Calculated properties

Rb₃ScO₃ [C2/m] by r2SCAN meta-GGA => mean Bader charge (Rb) 0.81 e, mean Bader charge (Sc) 1.91 e, mean Bader charge (O) -1.45 e